An In atom (bonded to 5 O; 2.64 Å from the defect) at an O vacancy holding one H (charge -1; as H on metal; the missing O was bonded to 1 In, 1 Ga and 1 Zn; nearest metals In at 2.2 Å, In at 2.6 Å, Ga at 3.3 Å, Zn at 3.6 Å and Ga at 3.8 Å) in amorphous In-Ga-Zn oxide (In:Ga:Zn = 2:1:1) was studied in r²SCAN (remark: not checked against measurements; a learned potential made the glass; it may ionize in a larger cell; metals trap two of the electrons, and in HSE06 such forms are almost never as stable as charge +1; includes a lasting rearrangement of the glass; without the cell's charged background, about 0.2 eV higher per unit of positive charge; with the core hole its sign may differ), where its initial-state In 1s binding-energy shift (relative to its element's mean in the defect-free film) equals 0.06 eV and its initial-state In 1s binding-energy shift (relative to the same atom without the defect) equals 0.27 eV. Within B2GP-PLYP-D3(BJ)//ωB97X-D3(BJ), the FeF(CO)⁺ + CO + 2e⁻ channel in electron ionization of gas-phase FeF(CO)₂ (remark: not checked against measurements; a ground state's spin is unsure; spin-contaminated) is found to have a thermochemical threshold energy at 0 K of 8.46 eV. Within transition-state theory on optB88-vdW//r2SCAN+rVV10, isopropoxodimethylaluminium adsorbed on a full inhibitor layer of acetic acid (bound by AcOH + OH* → C2H3O2* + H2O; 3.4 per nm²), less one molecule per cell, on amorphous SiO₂ with 4.1 OH/nm² (in-plane cell area 1.45 nm², pressure of the gas 10 Pa) (remark: not checked against measurements; one patch of a glass that a learned potential made; the slab has a lower form; with estimated vibrations) is found to have a log10 of the equilibrium fractional coverage by the intact molecule, ignoring reactions (250 °C) of -2.2. The (Oᵢ + Oᵢ) complex in indium gallium zinc oxide InGaZnO₄ in P2/m, No. 10 (no cation disorder, lowest-energy defect geometry at each charge) was studied in HSE06 (remark: the pair may not be bound; not checked against measurements), where its change in formation energy at a hydrostatic volume change of -1.5% (charge +2, Fermi level at the valence band top) equals 421 meV, its change in formation energy at a hydrostatic volume change of +1.5% (charge +2, Fermi level at the valence band top) equals -412 meV, its change in formation energy at -2% biaxial strain in the (001) plane (charge +2, Fermi level at the valence band top) equals 286 meV, its change in formation energy at +2% biaxial strain in the (001) plane (charge +2, Fermi level at the valence band top) equals -283 meV, its change in formation energy at -1% strain under uniaxial stress along [100] (charge +2, Fermi level at the valence band top) equals 21 meV and its change in formation energy at +1% strain under uniaxial stress along [100] (charge +2, Fermi level at the valence band top) equals -26 meV. a peroxide defect formed by hole self-trapping (charge state +2) in amorphous In-Ga-Zn-O (In:Ga:Zn = 3:1:1) (on atoms within a few Å of an O site at the top of the valence band, originally bonded to Zn at 1.98 Å, Ga at 2.01 Å, In at 2.14 Å, In at 2.27 Å) was studied in HSE06 (remark: a learned potential made the glass; not checked against measurements, and a related check on crystals missed; a single hole may be bound too weakly; one site in one model), where its effective correlation energy U equals -0.88 eV. Within RPBE ΔSCF on r2SCAN+rVV10 geometries, a C atom (in C6H19N2Si, which has no bond to the surface; bonded to 3 H and Si; C-Si 1.87 Å) of reacted SiMe2(NMe2)2 (turned into C6H19N2Si (with H from the slab, with no bond to the surface)) on TiN(111), with a full layer of O in the places of the next N, and H on one O in three (coverage 1.08 per nm²) (remark: its lab check passed, but had no case like this; an idealized termination; other products may be lower; a charge-transfer final state, so the main line may lie higher) is found to have a core-level C 1s binding energy (from the Fermi level, calibrated to one measured line) of 286.15 eV. wurtzite Al0.75Sc0.25N with La on 16.7% of the cation sites ((0001) film at +3% biaxial strain, one quasi-random Al28Sc12La8N48 cell, uniform polarization reversal through the layered hexagonal structure) was studied in LDA (remark: not checked against measurements), where its switching barrier equals 147.5 meV per formula unit, its energy of the reversed state relative to the start, with the dopants left in place equals 3.2 meV per formula unit and its spontaneous polarization (half the charge switched along c) equals 84.8 μC/cm². Within PBE0-D3(BJ)/SMD//B3LYP-D4, the aqueous reaction in which H₃PO₄ breaks the Sn-O bond of the Sn(CH₃)(OH)₂-OSn(OH)₂CH₃ cluster (a model for a tin-oxo metal oxide resist) (3 additional explicit waters, etchant concentration 1 mol/L, via initial coordination of the entering group to the metal) (remark: this method missed its lab check; no saddle was found, so a constrained structure stands in for it; includes the metal's uptake of water; the metal may hold too few waters; forms with a further bridge, which can be much lower, were left out) is found to have a Gibbs energy of the first transition state relative to the separated reactants (Sn-O forms, 25 °C) of -17.9 kJ/mol and a Gibbs energy of the third transition state relative to the separated reactants (Sn-O breaks, 25 °C) of -25.9 kJ/mol. Within rev-vdW-DF2//r2SCAN+rVV10, TiCl4 adsorbed on a full inhibitor layer of (dimethylamino)trimethylsilane (bound by SiMe3(NMe2) → SiC5H14N* + ½ H2; 1.9 per nm²), less one molecule per cell, on bare Ru(0001) (1.57 nm² cell) (remark: not checked against measurements) is found to have a molecular adsorption energy (negative if bound) of -3.12 eV. Within HSE06 (partly with r2SCAN force constants) + T-matrix and Boltzmann transport, the C_O defect in magnesium oxide MgO (charge state -2, free-carrier scattering neglected) (remark: the same calculation in r2SCAN missed its lab check on dopants that give free carriers; the defect's scattering is probably a little low) is found to have a threshold defect concentration (lowering the lattice thermal conductivity at 300 K by 10%) of 5.7e+19 cm⁻³. A Zn atom (bonded to 4 O; 3.92 Å from the defect) at an O vacancy (charge 0; the missing O was bonded to 3 In and 1 Zn; nearest metals Zn at 1.6 Å, In at 2.0 Å, In at 2.2 Å, In at 2.4 Å and In at 3.6 Å) in non-crystalline In–Ga–Zn oxide with [In]:[Ga]:[Zn] = 5:1:3 was studied in LAK on r2SCAN geometries (remark: such values missed their lab check; a learned potential made the glass; it may ionize in a larger cell), where its quadrupole coupling C_Q of ⁶⁷Zn equals 17.0 MHz. the gas-phase dissociative ionization e⁻ + MoHCl3 → MoCl3⁺ + H + 2 e⁻ was studied in B2GP-PLYP-D3(BJ)//ωB97X-D3(BJ) (remark: not checked against measurements), where its thermochemical threshold energy at 0 K equals 11.24 eV. A surface Al atom (bonded to 4 O, and to F of the adsorbate; 3.0 Å below the adsorbate-free surface's top heavy atom) beside reacted HF (split into F (on Al) and H (on O)) on amorphous Al₂O₃ bearing 7.2 fluorine atoms per square nanometer (surface coverage 0.90 nm⁻²) was studied in r2SCAN on r2SCAN+rVV10 geometries (remark: one small patch, and a learned potential made the glass; the surface is metastable, as it has a lower form; other products may be lower), where its Bader charge of Al (ground state) equals 2.50 e and its Bader charge of Al (with the core hole, counting its charge) equals 2.96 e. The (V_C + Ga_C) complex in diamond (C) (in the lowest-energy configuration along its migration path) was studied in HSE06 (remark: depends on the cell's size; the same calculation in r2SCAN missed its lab check), where its lowest principal value of the elastic dipole (positive if it expands the crystal) (charge -2, Fermi level at the valence band top) equals -10.7 eV, its middle principal value of the elastic dipole (positive if it expands the crystal) (charge -2, Fermi level at the valence band top) equals 27.9 eV and its highest principal value of the elastic dipole (positive if it expands the crystal) (charge -2, Fermi level at the valence band top) equals 35.2 eV. Within r2SCAN+rVV10, adsorbed HCl on β-Si₃N₄(0001) with surface densities of 6.0 nm⁻² NH₂ and 6.0 nm⁻² NH (coverage 0.67 per nm², reacted: split into Cl (unbound) and H (on N), 1 Cl-H bond opened) (remark: not checked against measurements; other products may be lower) is found to have a reactive adsorption energy from the gas (negative if exothermic) of -1.07 eV. Within PBEsol on r2SCAN+rVV10 geometries, a rutile TiO₂ supercell (8 formula units) containing 1 oxygen vacancy and 1 Mg substituting for Ti ((001) epilayer, 0% biaxial strain, most stable atomic arrangement identified, sp. gr. Cm, ideal rutile crystal axes chosen so that a ≤ b) (remark: this method missed its lab check) is found to have an optical permittivity along a of 6.05, an optical permittivity along b of 6.05 and an optical permittivity along c of 6.85. Within optB88-vdW//rev-vdW-DF2, the Ta(NH)Cl*-to-Ta(HCl)N* step on an ε-TaN(10-11) slab terminated by N atoms (remark: the same calculation in rev-vdW-DF2 missed its lab check; only an estimate, as no saddle converged) is found to have an activation barrier from the adsorbed reactant of 2.72 eV. Within transition-state theory on RPBE//r2SCAN+rVV10, the reaction NH3(g) → NH2* + H* (dissociative adsorption) at the two atoms of one dimer (bare Si and bare Si) on clean Si(001)-2×1 (2.36 nm² cell) (remark: r2SCAN+rVV10 missed its lab check on barriers) is found to have a log10 of the rate of crossing the barrier in s⁻¹ (from the gas at 1 Torr, per free site, 1000 °C) of 3.0, a log10 of the rate constant of crossing the barrier in s⁻¹ (from the adsorbed state, 400 °C) of 6.6, a log10 of the rate constant of crossing the barrier in s⁻¹ (from the adsorbed state, 600 °C) of 8.0, a log10 of the rate constant of crossing the barrier in s⁻¹ (from the adsorbed state, 800 °C) of 8.9 and a log10 of the rate constant of crossing the barrier in s⁻¹ (from the adsorbed state, 1000 °C) of 9.6. a pair of neutral Ga and W atoms in vacuum (lowest-energy electronic solution found, vs. two non-interacting atoms) was studied in scalar-relativistic ωB97M-V (remark: not checked against measurements; lacks spin-orbit coupling, which matters here), where its interaction energy (1.6 Å apart) equals 11.71 eV, its interaction energy (1.8 Å apart) equals 4.374 eV, its interaction energy (2 Å apart) equals 0.849 eV, its interaction energy (2.2 Å apart) equals -1.020 eV and its interaction energy (2.4 Å apart) equals -1.787 eV. Sc in place of Al paired with O in place of N at the 180° domain wall on (21-30) in wurtzite AlN (an IDB* with a kink every 2½ cells, whose step moves those kinks, charge +1, defect at (0.333, 0.667, 0) and (0.333, 0.667, -0.5) of the non-polar parent's cell, one defect per 82 Å² of wall) was studied in HSE06 on r2SCAN+rVV10 geometries (remark: not checked against measurements), where its barrier for the same area of wall without the defect equals 1.011 eV. Within ωB97M-V//ωB97X-D3(BJ), the gas-phase ligand exchange Pt(MeCp)(CH3)3 + AlCl3 → Pt(MeCp)(CH3)2Cl + Al(CH3)Cl2 is found to have a Eckart tunneling factor at the highest transition state (100 °C) of 1, a Eckart tunneling factor at the highest transition state (200 °C) of 1, a Eckart tunneling factor at the highest transition state (300 °C) of 1 and a Eckart tunneling factor at the highest transition state (400 °C) of 1. B4 ZnO with 2.08 uncompensated O vacancies per 100 O sites (no external stress, supercell composition Zn₄₈O₄₇) was studied in r²SCAN (remark: not checked against measurements), where its lattice constant a equals 3.225 Å and its lattice constant c equals 5.197 Å. Within PBEsol, the band of the N-H stretch of weakly hydrogen-bonded NH bonded to three Ga (6 modes per cell) on GaN(10-10) passivated with one OH group on every outermost Ga and one H atom on every outermost N (1.0 nm² supercell) (remark: not checked against measurements) is found to have an infrared intensity (per cell, field normal to the surface) of 89 km/mol. the lutetium palladium silicide LuPd₂Si₂ in I4/mmm, No. 139 (single-crystalline, (100) top surface, I ∥ [010], specularity parameter p = 0 at all surfaces) was studied in r2SCAN + a Boltzmann size-effect model (remark: not checked against measurements; its bulk resistivity comes from a calculation that missed its lab check), where its square-wire resistivity at 295 K (5 nm wide) equals 57.0 μΩ cm, its square-wire resistivity at 295 K (10 nm wide) equals 39.1 μΩ cm and its square-wire resistivity at 295 K (20 nm wide) equals 30.3 μΩ cm. an orthorhombic (Pca2_1) Hf₀.₅Zr₀.₅O₂(001) ferroelectric capacitor with Mo(110) electrodes at zero bias (8 cation planes thick, ordered alloy, bcc Mo strained to fit the film, abrupt single-domain model, polarization counted from cubic fluorite, with 1/6 O removed for each outermost cation at its top interface, polarized toward the top interface) was studied in r2SCAN+rVV10 (remark: not checked against measurements), where its out-of-plane electric field in the film (negative if it opposes the polarization) equals -0.8 MV/cm. Within r2SCAN on rescaled PBEsol geometries, a free-standing wire, 0.58 nm across and running along [111], of Pt in Fm-3m, No. 225 (longitudinal transport at 300 K, 12 atoms per period) (remark: not checked against measurements; its moments gain little, and may vanish with more k-points) is found to have a ballistic conductance (Fermi level shifted by -0.2 eV) of 3.12 G₀, a ballistic conductance (Fermi level shifted by -0.1 eV) of 3.75 G₀, a ballistic conductance (Fermi level shifted by +0.1 eV) of 3.75 G₀ and a ballistic conductance (Fermi level shifted by +0.2 eV) of 3.71 G₀. Within r2SCAN+rVV10 with spin–orbit coupling, intralayer interstitial Co in free-standing monolayer MoSe₂ (2H phase) (remark: the same atoms are lower as another defect; such values missed their lab check) is found to have a transition level above valence band (+1/0) of -0.06 eV, a transition level below conduction band (+1/0) of 1.52 eV, a transition level relative to the vacuum level (+1/0) of -5.54 eV, a transition level above valence band (0/-1) of 0.97 eV, a transition level below conduction band (0/-1) of 0.49 eV and a transition level relative to the vacuum level (0/-1) of -4.51 eV. Within HSE06 ΔSCF on r2SCAN geometries, the (F_O + Al_Ga) complex in monoclinic Ga₂O₃ (charge +1, on the Ga site with 6 O at 1.94 to 2.07 Å and the O site with 3 Ga at 1.84 to 1.94 Å, atom: Ga with 3 O at 1.80 to 1.82 Å and 1 F at 1.95 Å, 2.0 Å from the defect) (remark: such values missed their lab check, which had only other elements) is found to have a core-level Ga 2p binding-energy shift (relative to the same site in the perfect crystal) of 1.07 eV and a core-level Ga 2p binding-energy shift (relative to the mean over Ga's sites in the perfect crystal) of 1.11 eV. the attack of HF in water that splits the Ga–O bond of the anionic gallium silicate model cluster [Ga(OH)₃–OSi(OH)₃]⁻ (3 additional explicit waters, etchant concentration 1 mol/L, via initial coordination of the entering group to the metal) was studied in ωB97M-V/SMD//B3LYP-D4 (remark: this method missed its lab check; the metal has fewer neighbors than in many solids, so may react far more easily than its film; the metal may hold too few waters; ωB97M-V's barriers on metals are below measured ones; forms with a further bridge, which can be much lower, were left out), where its gas-phase electronic part of the Gibbs energy barrier at 25 °C equals 58.4 kJ/mol, its continuum solvation part of the Gibbs energy barrier at 25 °C equals -1.8 kJ/mol, its zero-point part of the Gibbs energy barrier at 25 °C equals -6.4 kJ/mol, its thermal enthalpy part of the Gibbs energy barrier at 25 °C equals -5.4 kJ/mol and its entropic (-TΔS) part of the Gibbs energy barrier at 25 °C equals 11.9 kJ/mol. Within CCSD(T)//PBE0-D3(BJ), the gas-phase reaction Mo(CH2CHCH2)4 → Mo(CH2CHCH2)3 + CH2CHCH2 (remark: not checked against measurements; the program warned about an electronic state) is found to have a reaction enthalpy at 298 K of 231.5 kJ/mol. the polar Pca2₁ phase of ZrO₂ doped with N on 3.12% of anion sites and compensated by vacancies on 1.56% of O sites (σ = 0, Zr₃₂O₆₁N₂ cell, uniform +P → tetragonal → −P switching) was studied in HSE06 on r2SCAN+rVV10 geometries, where its computed band gap (at the transition state) equals 4.74 eV. A surface Mo atom (bonded to 10 Mo, and to Cl and Al of the adsorbate; level with the adsorbate-free surface's top heavy atom) beside intact adsorbed AlMe2Cl on pristine Mo(110) (surface coverage 0.89 nm⁻²) was studied in r2SCAN on r2SCAN+rVV10 geometries (remark: at best metastable, as a reacted form is lower), where its Bader charge of Mo (ground state) equals 0.01 e and its Bader charge of Mo (with the core hole, counting its charge) equals -0.51 e.